DFT (r2SCAN) gives TiB2 (space group P6/mmm) (AlB2-type structure, in tension along [2-1-10], other stresses relaxed) (remark: past the first instability in r2SCAN) a shortest B-B distance (among the unstrained crystal's neighbours, at the highest stress) of 1.72 Å, a longest B-B distance (among the unstrained crystal's neighbours, at the highest stress) of 2.08 Å, a shortest Ti-B distance (among the unstrained crystal's neighbours, at the highest stress) of 2.33 Å and a longest Ti-B distance (among the unstrained crystal's neighbours, at the highest stress) of 2.60 Å.